CdNi3O4 (Pm-3m)
functional: DFT (r2SCAN)
remark: doubtful
magnetic moment: 0.8 μB per atom

ordered Ga0.5Al0.5N (R-3m, #166), -1% biaxial strain parallel to (0001)
functional: revPBE+D3
volume per atom: 9 Å3/atom